Simulation summary

We ran GGA-PBEsol on the (100) face of FeCoPd (I4mm) (4.3 Å film) (remark: doubtful: it includes the strain energy of another functional's geometry) and found that its surface energy is 2.18 J/m2. When the (010) face of PtPdGe₂ (Pmc2₁) (12.5 Å film) is calculated with WC (remark: doubtful: it includes the strain energy of another functional's geometry), the surface energy is 1.89 J/m2. When the (112̄0) face of zinc zirconate (ZnZrO₃) (R3c) (7.9 Å film) is calculated with GGA-PBEsol, the surface energy is 1.22 J/m2. We ran TPSS on the (001) face of Mg₆SiSn₂ (Immm) (21.0 Å film) (remark: doubtful: it includes the strain energy of another functional's geometry) and found that its surface energy is 0.65 J/m2. When the (101̄1) face of scandium sesquioxide (Sc₂O₃) (R3̄c) (4.4 Å film) is calculated with MACE-MPA-0+D3(BJ) (machine-learned potential), the surface energy is 1.67 J/m2. We ran MEAM (force field) on the (001) surface of MoPt (Pmma) (9.8 Å film) and found that its surface energy is 2.14 J/m2. When the (112̄0) face of zinc silicon nitride (ZnSiN₂) (P3m1) (6.1 Å film) is calculated with LDA (remark: doubtful: it includes the strain energy of another functional's geometry), the surface energy is 1.56 J/m2. We ran SevenNet-0 (machine-learned potential) on the (112̄0) face of PdCoO₂ delafossite (7.0 Å film) and found that its surface energy is 0.66 J/m2.